formula  space group  system  functional  remark  result
Zr6B2CS3  P-1  neutral C on the B site (CB), 36-atom cell, chemical potentials of the pure elements  DFT-r2SCAN  -  formation energy E_f -0.63 eV
(001) AlMnSi surface  P4/nmm  11.4 Å thick  MS-B86bl  -  average DOS within approximately ±0.2 eV of the Fermi level 0.286 states/eV per atom; spin polarisation near the Fermi level 18.81 %; largest atomic spin magnetic moment 1.939 μB
MgZn4Se4Te  Cm  neutral Se vacancy (site 4 of 4), 30-atom cell, from the pure elements  SCAN+rVV10  doubtful: it includes the strain energy of another functional's geometry  formation energy E_f 4.02 eV
TiSi2C3  P3m1  -  r2SCAN+rVV10  doubtful  hole effective mass (harmonic mean over directions) 0.775 m₀